DFT results

monoclinic Ba2CaNpS6 (No. 14); r2SCAN+rVV10; nearest neighbours (Np–S): 2.52 Å; nearest neighbours (Ca–S): 2.74 Å; nearest neighbours (Ba–S): 3.15 Å
tetragonal ScHf3Ni12 (No. 123); r2SCAN meta-GGA; nearest neighbours (Hf–Ni): 2.58 Å; nearest neighbours (Sc–Ni): 2.60 Å
triclinic C30H24Mo4N6Ni2O14 (No. 2); r2SCAN+rVV10; nearest neighbours (H–C): 1.08 Å; nearest neighbours (N–C): 1.34 Å; nearest neighbours (C–C): 1.38 Å; nearest neighbours (Mo–O): 1.72 Å; nearest neighbours (Ni–O): 1.98 Å
monoclinic Tl2SnVBr6 (No. 14); r2SCAN+U+rVV10; nearest neighbours (V–Br): 2.65 Å; nearest neighbours (Sn–Br): 2.94 Å; nearest neighbours (Tl–Br): 3.27 Å
orthorhombic Sr3TaP3O (No. 62); r2SCAN+rVV10; nearest neighbours (Ta–O): 1.88 Å; nearest neighbours (Ta–P): 2.36 Å; nearest neighbours (Sr–O): 2.48 Å
cubic V3W5 (No. 229); r2SCAN meta-GGA; nearest neighbours (V–W): 2.68 Å; nearest neighbours (W–W): 2.68 Å
VCrFeGe (F-43m); r2SCAN meta-GGA; nearest neighbours (Cr–Ge): 2.50 Å; nearest neighbours (V–Cr): 2.50 Å; nearest neighbours (V–Fe): 2.50 Å
rhombohedral MgZn2Rh3O8 (No. 166); r2SCAN meta-GGA; nearest neighbours (Zn–O): 1.96 Å; nearest neighbours (Rh–O): 2.02 Å; nearest neighbours (Mg–O): 2.06 Å
tetragonal ordered RhIn0.2Ga0.8 (No. 123); r2SCAN meta-GGA; nearest neighbours (Rh–Ga): 2.55 Å; nearest neighbours (Rh–In): 2.84 Å
MnFe3Al (P21/c); r2SCAN meta-GGA; nearest neighbours (Fe–Fe): 2.38 Å; nearest neighbours (Fe–Al): 2.53 Å; nearest neighbours (Mn–Fe): 2.56 Å
orthorhombic Cs2AgBr3 (No. 62); r2SCAN+rVV10; nearest neighbours (Ag–Br): 2.68 Å; nearest neighbours (Cs–Br): 3.58 Å
orthorhombic Rb2MgSn (No. 63); r2SCAN meta-GGA; nearest neighbours (Mg–Sn): 2.79 Å; nearest neighbours (Rb–Rb): 3.90 Å
RbLiRuF6 (P312); r2SCAN meta-GGA; nearest neighbours (Ru–F): 1.93 Å; nearest neighbours (Li–F): 2.03 Å; nearest neighbours (Rb–F): 2.79 Å
rhombohedral Ag2NiNpO6 (No. 148); r2SCAN+U; nearest neighbours (Np–O): 2.02 Å; nearest neighbours (Ni–O): 2.04 Å; nearest neighbours (Ag–O): 2.25 Å
orthorhombic Hf2NiSi3 (No. 69); r2SCAN meta-GGA; nearest neighbours (Ni–Si): 2.13 Å; nearest neighbours (Hf–Si): 2.83 Å
orthorhombic Cs2CuPS4 (No. 70); r2SCAN+rVV10; nearest neighbours (P–S): 2.06 Å; nearest neighbours (Cu–S): 2.34 Å; nearest neighbours (Cs–S): 3.48 Å
rhombohedral Au2SnBi (No. 160); r2SCAN+rVV10; nearest neighbours (Au–Sn): 2.80 Å; nearest neighbours (Au–Bi): 2.95 Å
cubic Rb2NaCdF6 (No. 225); r2SCAN meta-GGA; nearest neighbours (Cd–F): 2.12 Å; nearest neighbours (Na–F): 2.22 Å; nearest neighbours (Rb–F): 3.08 Å
rhombohedral Sc2CoNi3 (No. 166); r2SCAN meta-GGA; nearest neighbours (Co–Ni): 2.42 Å; nearest neighbours (Sc–Ni): 2.84 Å
tetragonal TiRu4Sn3 (No. 139); r2SCAN meta-GGA; nearest neighbours (Ru–Sn): 2.73 Å; nearest neighbours (Ti–Ru): 2.73 Å
orthorhombic La7Pt2In2 (No. 44); r2SCAN meta-GGA; nearest neighbours (La–Pt): 2.99 Å; nearest neighbours (La–In): 3.34 Å
tetragonal BaScMgSn2 (No. 119); r2SCAN meta-GGA; nearest neighbours (Mg–Sn): 2.94 Å; nearest neighbours (Sc–Sn): 2.94 Å; nearest neighbours (Ba–Sn): 3.76 Å
triclinic Cu2Mn3Sn(PO4)6 (No. 1); r2SCAN+U; nearest neighbours (P–O): 1.49 Å; nearest neighbours (Mn–O): 1.84 Å; nearest neighbours (Cu–O): 1.97 Å; nearest neighbours (Sn–O): 1.97 Å
Cs2RbCdH5 (I4/mcm); r2SCAN meta-GGA; nearest neighbours (Cd–H): 1.83 Å; nearest neighbours (Cs–H): 3.04 Å; nearest neighbours (Rb–H): 3.14 Å